First-principles data

| formula | symmetry | functional | result |
|---|---|---|---|
| Hf2 Mn9 Zr1 | #166 | r2SCAN | Mn–Mn nearest-neighbor distance 2.51 Å; distance between the nearest hafnium and manganese atoms 2.91 Å; distance between the nearest zirconium and manganese atoms 2.98 Å |
| Ag1 F6 K1 Ni2 | #123 | r²SCAN+U | distance between the nearest nickel and fluorine atoms 1.97 Å; distance between the nearest silver and fluorine atoms 2.78 Å; distance between the nearest potassium and fluorine atoms 2.81 Å |
| F1 Ga1 S1 | #58 | r²SCAN+rVV10 | distance between the nearest gallium and fluorine atoms 1.77 Å; distance between the nearest gallium and sulfur atoms 2.28 Å |
| Ca1 Co2 In9 | #191 | r2SCAN | distance between the nearest cobalt and indium atoms 2.51 Å; distance between the nearest calcium and indium atoms 3.75 Å |
| Ca3Rh2Ge7 | Cmmm | r2SCAN | distance between the nearest rhodium and germanium atoms 2.41 Å; Ge–Ge nearest-neighbor distance 2.57 Å; distance between the nearest calcium and germanium atoms 2.98 Å |
| Ru5 Sc2 Si3 | #127 | r2SCAN | distance between the nearest ruthenium and silicon atoms 2.34 Å; distance between the nearest scandium and silicon atoms 2.71 Å |
| Co1 Rh2 Se6 | #12 | r2SCAN | distance between the nearest cobalt and selenium atoms 2.37 Å; distance between the nearest rhodium and selenium atoms 2.45 Å |
| Ag3FeO4 | I-42m | r²SCAN+U | distance between the nearest iron and oxygen atoms 1.83 Å; distance between the nearest silver and oxygen atoms 2.23 Å |
| C14H14N2O6Sn | #15 | r²SCAN+rVV10 | distance between the nearest hydrogen and oxygen atoms 1.01 Å; distance between the nearest hydrogen and carbon atoms 1.08 Å; distance between the nearest carbon and oxygen atoms 1.25 Å; distance between the nearest nitrogen and carbon atoms 1.33 Å; distance between the nearest tin and carbon atoms 2.11 Å |
| HfZrTiNi2Pd2As4 | Pm | r2SCAN | distance between the nearest nickel and arsenic atoms 2.34 Å; distance between the nearest palladium and arsenic atoms 2.49 Å; distance between the nearest hafnium and arsenic atoms 2.58 Å; distance between the nearest titanium and arsenic atoms 2.65 Å; distance between the nearest zirconium and arsenic atoms 2.68 Å |
| Bi4 Pt3 | #12 | r²SCAN+rVV10 | distance between the nearest platinum and bismuth atoms 2.75 Å |
| Mg1 O4 V2 | #15 | r²SCAN+U | distance between the nearest vanadium and oxygen atoms 1.90 Å; distance between the nearest magnesium and oxygen atoms 2.06 Å |
| C19H15N3 | #2 | r²SCAN+rVV10 | distance between the nearest carbon and hydrogen atoms 1.08 Å; distance between the nearest carbon and nitrogen atoms 1.32 Å; N–N nearest-neighbor distance 1.37 Å; C–C nearest-neighbor distance 1.39 Å |
| Ni15 Pd1 Sb4 | #123 | r2SCAN | Ni–Ni nearest-neighbor distance 2.55 Å; distance between the nearest nickel and palladium atoms 2.55 Å; distance between the nearest nickel and antimony atoms 2.56 Å |
| B2 ZrPt | - | r2SCAN | distance between the nearest zirconium and platinum atoms 2.89 Å |
| Al2 Au1 Sc2 | #127 | r2SCAN | Al–Al nearest-neighbor distance 2.57 Å; distance between the nearest gold and aluminum atoms 2.57 Å; distance between the nearest scandium and aluminum atoms 2.85 Å |